β-Si3N4(0001) with 6.0 NH2 and 6.0 NH per nm², N atom (in F5H5HfN3W; bonded to 3 H and Hf; donating an H bond to F, donating an H bond to N) of the adsorbed product of the step Hf-N-H* + WF6 → Hf-N-WF5* + HF (earlier: HfCl4 binds at N-H and loses Cl as HCl, then NH3 replaces the grafted group's Cl with NH2, releasing HCl (three times)), coverage 0.67 per nm² by r2SCAN+rVV10 (remark: the product may have lower forms) → shortest N–H bond length 1.01 angstrom, maximum N–H bond length 1.03 angstrom, bond length d(N-Hf) 2.33 angstrom, donated H-bond length (H···N) 2.08 angstrom, donated H-bond length (H···F) 1.95 angstrom, height above the topmost non-hydrogen atom of the adsorbate-free surface 2.1 angstrom
diamond cubic Si, antimony–chlorine defect pair (Sb<sub>Si</sub>–Cl<sub>i</sub>), net spin 1 μB at charge +1 and 0 μB at charge 0, in a metastable form at charge +1 by DFT (r2SCAN) (remark: it has rearranged away from the named sites; one charge is never the lowest (negative U); the pair isn't bound at some charges; this method missed its lab check) → ε(1+/0) − E<sub>v</sub> 0.22 eV, donor ionization energy (1+/0) 0.55 eV
the reactant complex of the gas-phase oxidative addition Ir(acac) + SiH2Cl2 → Ir(SiH2Cl)(acac)Cl, singlet; acac: acetylacetonate by ωB97X-D3(BJ) → S − ΣS(free reactants) at 298 K, 1 bar -160.9 J/(mol K), Hirshfeld group charge Q of the atoms originating from the first reactant -0.15 e
K_ad on free-standing ML 2H-WSe<sub>2</sub> by dielectric-dependent range-separated hybrid r2SCAN → most stable charge state for E<sub>F</sub> at midgap 1 e, q<sub>max</sub> (stable charge states) 1 e, lower end of the range of stable charges 0.00 e
bare W(110), reaction Ru(EtCp)2 → C14H17Ru* + H* (by C-H scission; Ru(EtCp)2 = bis(ethylcyclopentadienyl)ruthenium) at a full inhibitor layer of acetylacetone (enol) (bound by Hacac → C5H7O2* + ½ H2; 2.7 per nm²), 1.48 nm² cell by optB88-vdW//r2SCAN+rVV10 (remark: not checked against measurements) → reaction energy to the adsorbed products, relative to the separated reactants 0.79 eV
monoclinic HfO<sub>2</sub> (P21/c) alloyed with Sc and W at 6.25% and 3.12% of the metal sites, respectively, stress-free, one quasi-random Hf29Sc2WO64 cell by r2SCAN+rVV10 → effective coordination number of scandium 6.4, mean bond length of scandium atoms 2.142 angstrom, effective coordination number of hafnium 6.7, mean bond length of hafnium atoms 2.124 angstrom, effective coordination number of tungsten 6.3, mean bond length of tungsten atoms 1.968 angstrom
tin-doped HfO<sub>2</sub> in the polar Pca2_1 phase, Sn on 25% of cation sites, stress-free, one quasi-random Hf24Sn8O64 cell, uniform polarization reversal through the tetragonal structure by DFT-LDA (remark: not checked against measurements; the tetragonal structure is distorted) → ferroelectric switching barrier 63.0 meV per formula unit, end-point energy difference of the switching path (final minus initial) at fixed dopant arrangement 0.1 meV per formula unit, half the switched polarization along c 50.4 μC/cm²
bare Cu(100), ordered monolayer of the sulfonic acid C12H26O3S (R-SO3H → RSO3* + ½ H2, R = dodecyl), 5.26 molecules per nm², 2 per cell by BEEF-vdW on rev-vdW-DF2 geometries (remark: not checked against measurements) → SAM formation energy per molecule vs the unfunctionalized surface and gas-phase precursor (negative if exothermic) -1.29 eV, work function of the surface without the monolayer 4.73 eV
reaction Ir(C2H4)2(Cp)* + O* → Ir(C2H4)2* + cyclo[CH(O)CHCHCHCH]* on Ir(211) by rev-vdW-DF2 (remark: this method missed its lab check; only an estimate, as no saddle converged) → activation barrier from reactants adsorbed at infinite separation 1.19 eV
the gas-phase reaction PbCl → Pb + Cl by ωB97M-V//PBE0-D3(BJ) (remark: spin-orbit coupling is treated only roughly) → BDE at 298 K 309.6 kJ mol⁻¹, Gibbs free energy change of the reaction at 298 K and 1 bar 286 kJ mol⁻¹, Gibbs free energy change of the reaction at 500 K and 1 bar 270 kJ mol⁻¹, Gibbs free energy change of the reaction at 700 K and 1 bar 253 kJ mol⁻¹
H loss from CH<sub>2</sub>C* to give CHC* and H* on the N-terminated (10-11) facet of epsilon-TaN by r2SCAN+rVV10//rev-vdW-DF2 (remark: the same calculation in rev-vdW-DF2 missed its lab check) → activation energy from the adsorbed reactant 0.56 eV
hexagonal BN, interstitial chromium by hybrid DFT (HSE06) (remark: a lower state may be missing; this method missed its lab check) → highest thermodynamically stable charge state 2 e, lowest stable net charge -1 e
gas-phase reaction NbCl4(SH) → NbCl4 + SH by PBE0-D3(BJ) (remark: not checked against measurements) → BDE at 298 K 213.8 kJ mol⁻¹, reaction entropy at 298 K and 1 bar 159 J/(mol K)
non-crystalline ScAl, melt-quenched, atoms at rest by r2SCAN + Kubo-Greenwood on PBEsol geometries (remark: this method missed its lab check on glasses; not fully relaxed; a learned potential made the glass) → electrical resistivity in the T → 0 limit 183 μΩ-cm
isolated neutral B–La atom pair, lowest electronic state found, spin-unrestricted by scalar-relativistic CCSD(T) (remark: unlike r2SCAN's) → number of spin-up minus spin-down electrons with the atoms 0.15 Å apart 0.00, number of spin-up minus spin-down electrons with the atoms 2 Å apart 0.00
gas-phase protolysis Ru(C2H5)Cp(CO)2 + H2O2 → Ru(OOH)Cp(CO)2 + C2H6 by ωB97M-V//ωB97X-D3(BJ) → Eckart tunnelling correction κ for the highest-energy TS at 100 °C 2.1, Eckart tunnelling correction κ for the highest-energy TS at 200 °C 1.6, Eckart tunnelling correction κ for the highest-energy TS at 300 °C 1.3, Eckart tunnelling correction κ for the highest-energy TS at 400 °C 1.2